1. SiHCl3 on Ni/Si-terminated NiSi(111) with 1.9 dmap nm⁻² preadsorbed, 1.54 nm² cell, dmap: 1-dimethylamino-2-propoxide: rev-vdW-DF2 (remark: the layer has a lower arrangement that the search missed) net QTAIM charge on the adsorbate -0.01 e, change in work function due to adsorption 0.28 eV, highest harmonic vibrational frequency of the adsorbate 2221 cm^-1
2. Zr(NMe2)4 adsorbed on Si(111), with one CH3 on each top Si atom, coverage 0.87 per nm², intact: r²SCAN+rVV10 net atoms-in-molecules (Bader) charge on the adsorbate 0.01 e, adsorption-induced vacuum level shift 0.01 eV
3. CO on an AlN(10-10) slab terminated by one NH2 per top Al atom and one H per top N atom, coverage 1.08 per nm², intact: r²SCAN+rVV10 net atoms-in-molecules (Bader) charge on the adsorbate -0.02 e, adsorption-induced vacuum level shift 0.07 eV
4. Mo(NH3)I2 adsorbed on Mo/N-terminated β-Mo2N(001): rev-vdW-DF2 (remark: some starts fell apart, so it may be short-lived) net QTAIM charge on the adsorbate -0.18 e, adsorption-induced work function change at a coverage of one adsorbate per 1.08 nm² -0.64 eV, highest harmonic vibrational frequency of the adsorbate 3417 cm^-1
5. Me-amd adsorbed on Ru(10-15) precovered with 23.6 B per nm², 1.35 nm² cell, Me-amd: N,N'-dimethylacetamidinate: rev-vdW-DF2 (remark: the surface itself rearranges; the layer rearranges into a higher form than its reference, and a lower one may exist; the search may have missed a lower arrangement of the layer) net QTAIM charge on the adsorbate -0.73 e, change in work function due to adsorption -1.51 eV, highest harmonic vibrational frequency of the adsorbate 3065 cm^-1
6. H adatom on Al-precovered (17.2 per nm²), Al-terminated Al3Ta(110), 1.4 nm² cell: rev-vdW-DF2 net QTAIM charge on the adsorbate -0.83 e, change in work function due to adsorption -0.06 eV, highest harmonic vibrational frequency of the adsorbate 1045 cm^-1
7. atomic H adsorbed on Co/Si-terminated CoSi(100) precovered with 0.6 iPr-dad per nm², 1.56 nm² cell, iPr-dad: 1,4-diisopropyl-1,4-diazabutadiene: rev-vdW-DF2 net QTAIM charge on the adsorbate -0.21 e, change in work function due to adsorption 0.08 eV, highest harmonic vibrational frequency of the adsorbate 1885 cm^-1
8. SiH3CH3 adsorbed on Si-terminated CoSi2(111) precovered with 3.4 (EtCp) per nm², 1.49 nm² cell: rev-vdW-DF2 (remark: the layer has a lower arrangement that the search missed) net QTAIM charge on the adsorbate 0.00 e, change in work function due to adsorption 0.02 eV, highest harmonic vibrational frequency of the adsorbate 3028 cm^-1
9. TiI4/Al-terminated Al3Ti(110) with an I precoverage of 6.4 nm⁻², 1.4 nm² cell: rev-vdW-DF2 (remark: the layer has a lower arrangement that the search missed) net QTAIM charge on the adsorbate -0.01 e, change in work function due to adsorption -0.03 eV, highest harmonic vibrational frequency of the adsorbate 322 cm^-1
10. AlH(CH3)2 adsorbed on the mixed aluminum/scandium-terminated (111) face of Al3Sc already covered with 8.6 bromine atoms per square nanometer, 1.16 nm² cell: rev-vdW-DF2 net QTAIM charge on the adsorbate 0.02 e, change in work function due to adsorption -0.02 eV, highest harmonic vibrational frequency of the adsorbate 3043 cm^-1
11. SiHCl3/Si-terminated Mo3Si(110) with an O precoverage of 16.3 nm⁻², 1.35 nm² cell: rev-vdW-DF2 (remark: the surface itself rearranges; the layer rearranges into a lower form than its reference; the search may have missed a lower arrangement of the layer; may include a further rebuilding of the surface) net QTAIM charge on the adsorbate 0.03 e, change in work function due to adsorption -0.05 eV, highest harmonic vibrational frequency of the adsorbate 2247 cm^-1
12. PH3 on clean Cu(110), coverage 0.93 per nm², intact: r²SCAN+rVV10 net atoms-in-molecules (Bader) charge on the adsorbate 0.04 e, adsorbate-induced work function change -0.57 eV
13. adsorbed Ru(PF3) on the mixed Ru/Si-terminated (110) surface of CsCl-type RuSi with a precoverage of 14.4 Si atoms per nm², 0.97 nm² cell: rev-vdW-DF2 (remark: an adsorbed state may be short-lived) net QTAIM charge on the adsorbate -0.68 e, change in work function due to adsorption 0.43 eV, highest harmonic vibrational frequency of the adsorbate 820 cm^-1
14. SiH2I2 adsorbed on bare wurtzite ZnO(10-10), coverage 0.75 per nm², intact: r²SCAN+rVV10 (remark: at best metastable, as a reacted form is lower in r2SCAN+rVV10) net atoms-in-molecules (Bader) charge on the adsorbate 0.19 e, adsorption-induced vacuum level shift -0.81 eV
15. CHOH on the Rh(111) surface at a hexafluoroacetylacetonate precoverage of 1.3 nm⁻², 1.57 nm² cell, hfac: hexafluoroacetylacetonate: rev-vdW-DF2 net QTAIM charge on the adsorbate -0.09 e, change in work function due to adsorption -0.17 eV, highest harmonic vibrational frequency of the adsorbate 3237 cm^-1
16. tmm adsorbed on Al-terminated Ni2Al3(10-11), tmm: trimethylenemethane: rev-vdW-DF2 net QTAIM charge on the adsorbate -1.50 e, adsorption-induced work function change at a coverage of one adsorbate per 1.21 nm² -0.15 eV, highest harmonic vibrational frequency of the adsorbate 3070 cm^-1